formula & symmetry & system & functional & remark & result \\
\hline
Ni1 O4 V1 & C2/c, monoclinic & - & r2SCAN-L & - & maximum site-projected spin moment 0.819 μB \\
C1 Hf2 & R-3m, rhombohedral & (11-20) surface, 8.1-Å-thick slab & WC & doubtful: the average over energy may be far from the value at the Fermi level itself, and can even change the other way & average DOS within approximately ±0.2 eV of the Fermi level 0.736 states/eV per atom \\
Ba1 La1 Si2 Zn2 & P-3m1, trigonal & (11-20) surface, 6.4-Å-thick slab & r2SCAN+SOC & - & surface energy γ 1.09 J/m^2 \\
Ca2 Co1 Cu2 O2 S2 & I4/mmm, tetragonal & - & DFT (r2SCAN) & doubtful & maximum site-projected spin moment 1.620 μB \\
Mo2 Nb2 O11 & R-3m, rhombohedral & molybdenum-site vanadium, sublattice concentration 1/4 & rVV10 & - & net spin magnetic moment per cell 0.994 μB; maximum site-projected spin moment 0.143 μB \\
Cr1 Fe1 Ni6 & P4/mmm, tetragonal & neutral point defect Fe_{Cr}, 32-atom host supercell, chemical potentials taken from the elemental phases & PET-OMat-S (machine-learned potential) & - & formation enthalpy -0.34 eV \\
Ca1 O3 Ti1 & R-3, rhombohedral & point defect N_{O}, sublattice concentration 1/24 & DFT (r2SCAN) & - & net spin magnetic moment per cell 1 μB; maximum site-projected spin moment 0.669 μB \\
As2 Ca1 Rb2 Sr1 & P-4m2, tetragonal & point defect Si_{As}, sublattice concentration 1/8 & r2SCAN+D3(BJ) & doubtful: differences from other cells or methods may come from unequal k-meshes, smearings or other settings & maximum site-projected spin moment 0.202 μB \\
Bi2 Hg1 Sn2 & P-1, triclinic & (001) surface, 11.5-Å-thick slab & optB86b-vdW & - & work function φ 4.23 eV \\
Cd1 Ga5 In2 S2 Se6 & Cm, monoclinic & distant dopant pair & vdW-DF-cx & doubtful: it includes the strain energy of another functional's geometry & binding energy Eb of the defect pair (negative for attraction) 0.201 eV \\
TaNbW2Se8 & P3m1 & neutral W vacancy (site 1 of 2), 36-atom cell & rev-vdW-DF2 & - & average DOS within approximately ±0.4 eV of the Fermi level 0.612 states/eV per atom \\
Ge1 Mg2 Pt1 Sr1 & I4mm, tetragonal & - & hybrid DFT (HSE06) & doubtful: it includes the strain energy of another functional's geometry & ΔHf -0.69 eV/atom \\